Simulation summary

At the LDA level, a 5-layer stack of BN in Ab Bc Cb Bc Cb stacking (sites lettered from the bottom, anions in capitals) (remark: not checked against measurements; the LDA lacks long-range dispersion) shows an interlayer binding energy (per interface) of 10.10 meV/Å².
At the r2SCAN+rVV10 level, multilayer MoS2 with 4 layers in AbA–BcB–CbC–BcB registry (sites lettered from the bottom, anions in capitals) (remark: not checked against measurements) shows an interlayer binding energy (per interface) of 22.20 meV/Å², an electrostatic potential step (vacuum above minus below) of -55.8 mV and an out-of-plane 2D polarization (positive upward) of -0.494 pC/m.
According to optB86b-vdW, R-stacked bilayer WSe2 sliding from the AbA BcB to the AbA CaC configuration (at +1% biaxial strain, sites lettered from the bottom, anions in capitals) (remark: not checked against measurements; sensitive to the choice of valence shells) has an interlayer binding energy of 24.45 meV/Å², a sliding barrier of 16.55 meV per unit cell, a sliding barrier per area of 1.724 meV/Å² and a peak interlayer shear stress of 454 MPa.
At the r2SCAN+rVV10 level, a 5-layer stack of H-MoTe2 in AbA BcB CaC AbA BcB stacking (sites lettered from the bottom, anions in capitals) (remark: not checked against measurements) shows an interlayer binding energy (per interface) of 21.65 meV/Å², an electrostatic potential step (vacuum above minus below) of -212.7 mV and an out-of-plane 2D polarization (positive upward) of -1.883 pC/m.